Within r²SCAN, intermetallic Cu3CoPtNi in P4mm is found to have a magnetization M of 0.37 Bohr magnetons per atom.

Within N12, intermetallic Co5Cu2 in C2/m is found to have a magnetization M of 1.08 Bohr magnetons per atom.

Within r²SCAN, the lithium yttrium ruthenium oxide LiY2RuO6 in C2/m (pressure: 20 GPa) is found to have a magnetization M of 0.30 Bohr magnetons per atom.

the cobalt iridium fluoride CoIrF6 in P-3 was studied in GAM, where its magnetization M equals 0.38 Bohr magnetons per atom.

FeNi6Ge in P4/mmm (-0.8% uniaxial strain along [001]) was studied in GGA-PBEsol, where its magnetization M equals 0.66 Bohr magnetons per atom.

Within GGA-PBEsol, Ni5Cu3 in Cmmm is found to have a magnetization M of 0.24 Bohr magnetons per atom.

Within r2SCAN+rVV10, intermetallic NbMnPtAl in F-43m is found to have a magnetization M of 0.66 Bohr magnetons per atom.

Ba2NiP2 in I4/mmm (at 3 GPa) was studied in AM05, where its magnetization M equals 0.12 Bohr magnetons per atom.

the manganese gallium bismuth oxide MnGa2BiO8 in Cmmm was studied in r²SCAN, where its magnetization M equals 0.17 Bohr magnetons per atom.

the cobalt nickel germanide Co5NiGe4 in Pm was studied in r²SCAN, where its magnetization M equals 0.51 Bohr magnetons per atom.

Within SOGGA, intermetallic Co3Pt8 in C2/m (constrained to the Co3Ni8 lattice) is found to have a magnetization M of 0.42 Bohr magnetons per atom.

the barium iridium rhodium oxide BaIrRhO6 in P-31m was studied in HSE, where its magnetization M equals 0.01 Bohr magnetons per atom.